{"compound": "iridium ruthenium selenide (Ir₃RuSe₈)", "space_group": "R3̄, no. 148", "method": "SCAN", "remark": "doubtful: it includes the strain energy of another functional's geometry", "ΔE_mix vs. Pa3̄ RuSe₂ and Pa3̄ IrSe₂ [meV atom⁻¹]": 6.042}